r²SCAN + SOC predicts that free holes in rhombohedral BBe₂FO₃ [R3̄c] has a largest ratio of power factor to scattering time at 300 K of 13 ×10¹⁰ W/(m K² s), a largest ratio of power factor to scattering time at 600 K of 32 ×10¹⁰ W/(m K² s) and a largest ratio of power factor to scattering time at 900 K of 44 ×10¹⁰ W/(m K² s). r²SCAN+rVV10 gives hexagonal Hg₂IKO₂ [P6₂22] (T = 300 K) a lattice thermal conductivity along the a axis of 1.5 W/m-K, a b-axis lattice thermal conductivity of 1.5 W/m-K and a κ_L along c of 0.47 W/m-K. r²SCAN and PBEsol+U gives tetragonal manganese gallium selenide [I4̄2m] (remark: signs depend on the cell's orientation) a d14 coefficient of -3.0 pC/N and a d36 coefficient of -0.5 pC/N. r²SCAN+rVV10 predicts that Ba3PtSe2 [Immm] has an average vibrational frequency of the barium atoms of 84 cm⁻¹, an average vibrational frequency of the platinum atoms of 56 cm⁻¹ and an average vibrational frequency of the selenium atoms of 112 cm⁻¹. DFT-r2SCAN gives trigonal calcium hexafluoroplatinate [P3̄1c] a c_v at 298 K of 0.470 J g⁻¹ K⁻¹. r²SCAN+U predicts that monoclinic Ca₂O₆TaW [P2₁/c] (T = 600 K) has a cubic anharmonic force as a percentage of the harmonic force at classical thermal displacements of 22, a % of heat-carrying phonon scattering from 4ph processes of 13 and a coherences' conductivity κ_C as a percentage of total lattice thermal conductivity of 22. r²SCAN+rVV10 predicts that orthorhombic AsGaSr [Pnma] (T = 300 K) (remark: metallic, and in good metals electrons carry most of the heat; the lattice part leaves out scattering by electrons, so may be too high) has an a-axis κ_ph within one 100 nm crystallite of 2.2 W/m-K, a κ_L along b in a single 100 nm grain of 3.2 W/m-K and an intragrain lattice thermal conductivity along c for a grain size of 100 nm of 1.6 W/m-K. r²SCAN + SOC predicts that electrons as charge carriers in cubic B₆O₁₂SZn₄ [I4̄3m] has a largest ratio of power factor to scattering time at 300 K of 2.9 ×10¹⁰ W/(m K² s), a largest ratio of power factor to scattering time at 600 K of 7.9 ×10¹⁰ W/(m K² s) and a largest ratio of power factor to scattering time at 900 K of 14 ×10¹⁰ W/(m K² s). r²SCAN+U gives monoclinic Bi₂InNiO₆ [Pc] an average phonon frequency of 275 cm⁻¹, a Debye characteristic temperature from the first moment of the phonon spectrum of 528 K, a maximum phonon gap width Δω_max of 24 cm⁻¹, a zero-point vibrational energy of 51.2 meV/atom and a c_v at 298 K of 0.306 J g⁻¹ K⁻¹. r²SCAN+U predicts that monoclinic LaNaNiO₆W [P2₁/m] has a cell volume per atom of 11.9 Å^3/atom. DFT-r2SCAN gives TiP-type zirconium monoarsenide a temperature coefficient of resistivity at 300 K of 0.37 % per K, a 77 K resistivity of 5.2 μΩ cm, a 300 K resistivity of a 8 nm line along the most conductive of the three axes of 55 μΩ cm, a current-weighted MFP at 300 K of 7.7 nm, a τ_Drude (300 K) of 15 fs and an electronic thermal conductivity LσT at 300 K (Wiedemann–Franz) of 20 W/m-K. DFT-r2SCAN predicts that β-silicon triboride (T = 600 K) has a median free path ℓ of the phonons that carry heat of 86 nm, a median group speed of heat-conducting phonon modes of 6.5 km s⁻¹ and a median lifetime of heat-carrying phonons of 12 ps.